- Th2NSbO, (100)-cut slab, ~10 Å thick, outermost Th replaced by Ce: DFT (PBEsol) density of states within about 0.2 eV of the Fermi energy 1.092 states/eV per atom, spin polarisation in the vicinity of the Fermi level 87.33 %, largest atomic spin magnetic moment 0.534 μB
- KMoPO5Cl (P4/nmm, #129), selenium dopant on a phosphorus site, 1 out of 4: r2SCAN meta-GGA (remark: doubtful: two programs disagree under PBEsol) substitutional energy 5.97 eV
- Ga3PAs2 (Cmc21): HSE06 hybrid DFT unit-cell parameter a 3.957 Å, lattice parameter b 20.55 Å, c lattice constant 6.510 Å, crystallographic density D_x 4.894 g cm⁻³, average nearest-neighbor distance ⟨d_NN⟩ 2.410 Å, smallest interatomic separation 2.368 Å
- Ir2ZnGa (P4/mmm), neutral O interstitial, 32-atom cell, from the pure elements: MACE-MPA-0 (machine-learned potential) formation energy 1.61 eV
- lanthanum lutetium oxide LaLuO3 (P3m1, #156), (11-20)-oriented surface, 7.5-Å-thick slab: r2SCAN meta-GGA specific surface energy 1.16 J/m2
- gallium telluride Ga2Te5 (I4/m, #87), vanadium dopant on a tellurium site (3-fold site), 1 out of 20: DFT (PBEsol) (remark: doubtful: the moment doesn't fit the electron count, so bands are partly filled on this k-mesh) net spin magnetic moment per cell 1.169 μB, largest atomic spin magnetic moment 1.603 μB
- Cd2ZnS2Te (P3m1): Stillinger-Weber (force field) cell volume per atom 25.7 Å3/atom
- KLiSO4 (P63): HSE06 hybrid DFT theoretical width of the largest electronic gap close to E_F 7.194 eV, theoretical electronic gap between occupied and empty levels 7.194 eV